FeCoGaSi (F-43m) was studied in PET-OMat-S (machine-learned potential) (remark: without LO-TO splitting), where its highest zone-center phonon equals 292 cm-1.
Within SevenNet-l3i5 (machine-learned potential), LaSc2Ni (P4/mmm) is found to have a volume of 22.7 Å³/atom.
The (10-11) surface of Ba4Zn2In (R-3m) (9.8 Å film) was studied in vdW-DF, where its density of states within about 0.2 eV of the Fermi level equals 0.827 states/eV per atom.
MgZr3 (R-3m) was studied in EAM (force field), where its lowest optical phonon at the zone centre (negative if imaginary) equals 54.85 cm⁻¹.
Within r²SCAN, the point defect Re_Zn in Ag2ZnSiO4 (Pc) (1 in 4) (remark: doubtful: two programs disagree under PBEsol) is found to have a net spin moment of the cell of 3 μB and a largest spin moment on one atom of 1.609 μB.
Within LDA, a neutral Na-on-Sc antisite in Cs2NaScH6 (Fm-3m) (40-atom cell) is found to have a net spin moment of the cell of 2 μB and a largest spin moment on one atom of 0.106 μB.
IrCo (I4_1/amd) was studied in GGA-PBEsol, where its lowest optical phonon at the zone centre (negative if imaginary) equals 152.8 cm⁻¹.
Within r²SCAN, the point defect Pb_Tl in ThTl2Au2Te4 (C2/m) (1 in 8) (remark: doubtful: it includes the strain energy of another functional's geometry) is found to have a substitution energy of 1.14 eV.
Rb2RuCl5Br (100) (I4mm) (10.6 Å film) was studied in r²SCAN, where its electron affinity equals 5.85 eV.
The (11-20) surface of SrZn2In (R3m) (8.8 Å film) was studied in HSE, where its calculated band gap equals 0.00 eV.
VWCr2 (P4/mmm) was studied in r2SCAN+rVV10+SOC, where its density of states within about 0.4 eV of the Fermi level equals 0.585 states/eV per atom.
Within GGA-PBEsol, the point defect Fe_Ni in NbNiB (P-62m) (1 in 9) is found to have a density of states within about 0.4 eV of the Fermi level of 0.601 states/eV per atom, a spin polarisation near the Fermi level of 1.88 %, a net spin moment of the cell of 0.757 μB and a largest spin moment on one atom of 0.619 μB.
W3Te4 (0001) (R-3) (7.8 Å film) was studied in HSE, where its electron affinity equals 4.48 eV.
MgCd2ZnS4 (R3m) was studied in WC (remark: doubtful: it includes the strain energy of another functional's geometry), where its formation energy equals -0.85 eV/atom.
Within HSE03, MgScIr4Ga2 (P4/mmm) is found to have a density of states within about 0.4 eV of the Fermi level of 0.153 states/eV per atom, a shear modulus (Hill average) of 112.9 GPa, a Young's modulus (Hill average) of 287.6 GPa, an elastic constant C11 of 370.3 GPa, an elastic constant C12 of 117.2 GPa and an elastic constant C13 of 147.5 GPa.
Within SevenNet-l3i5 (machine-learned potential), CaNi2P4 (Fddd) is found to have a bulk modulus of 101 GPa.